{"compound": "CuZr", "space_group": "Cmcm", "method": "DFT-PBEsol", "enthalpy of formation [eV/atom]": -0.14}
{"compound": "LiBr2F", "space_group": "P4/mmm", "method": "WC", "remark": "without LO-TO splitting", "maximum zone-center phonon frequency (no LO-TO splitting) [cm⁻¹]": 272}
{"compound": "MnSiS3", "system": "nanosheet", "method": "rev-vdW-DF2", "mean nearest-neighbour distance [Å]": 2.321, "vertical distance between the top and bottom atoms [Å]": 5.604, "lattice parameter along the a axis [Å]": 3.337, "average distance from the Mn site to its 3 nearest neighbors [Å]": 2.288}
{"compound": "ordered In0.25Ga0.75S", "space_group": "P3m1", "method": "DFT (LDA)", "m_e* [m₀]": 0.17}
{"compound": "Hg2STe", "space_group": "P3m1", "method": "DFT-r2SCAN", "volume [Å³/atom]": 30.8}
{"compound": "Hf3ZrO8", "space_group": "Pm-3m", "method": "DFT-PBE", "m_e* [m₀]": 0.88}
{"compound": "ordered Sn0.25Ge0.75", "space_group": "P3m1", "method": "PET-OMAD-S (machine-learned potential)", "enthalpy of formation [eV/atom]": 0.05}
{"compound": "B2 NiMn", "space_group": "Pm-3m", "system": "+1% biaxial strain in the (001) plane", "method": "DFT-PBE", "remark": "without LO-TO splitting", "maximum zone-center phonon frequency (no LO-TO splitting) [cm⁻¹]": 242}
{"compound": "TiHf2NbO8", "space_group": "Cmmm", "system": "biaxially strained by +1.6% in the (001) plane", "method": "DFT-PBEsol", "volume [Å³/atom]": 12.0}
{"compound": "AlB2N3", "space_group": "P63mc", "system": "biaxially strained by +1% in the (0001) plane", "method": "HSE06@PBE", "calculated energy gap [eV]": 5.31}
{"compound": "spinel Cd2SnO4", "method": "MACE-MPA-0 (machine-learned potential)", "enthalpy of formation [eV/atom]": -1.37}
{"compound": "Bi3SbTe6", "space_group": "R3m", "system": "+1% biaxial strain in the (0001) plane", "method": "GFN1-xTB (tight binding)", "E_strain [meV/atom]": 1.069, "mean in-plane stress (negative in compression) [GPa]": 0.570}